Computed values

HgBrI (Cmc21), at 1 GPa
functional: rev-vdW-DF2
onset of strong absorption (10 per μm): 2.302 eV
reflectance at 589 nm: 27.88 %
refractive index at 589 nm: 3.224
extinction coefficient at 589 nm: 0.202
refractive index at 193 nm: 1.743
extinction coefficient at 193 nm: 1.840